According to optPBE-vdW, a neutral Xe interstitial in BaCa6Mg2 (space group P4/mmm) (36-atom cell, from the pure elements) (remark: doubtful: it includes the strain energy of another functional's geometry) has a formation energy of 2.06 eV.